Calculated properties

Crystal; Symmetry; Functional; Smallest first-neighbour distance of gold [Å]; Maximum distance from Au to its first-shell neighbors [Å]
AuGeAs2; C2/m; DFT (r2SCAN); 2.552; 2.766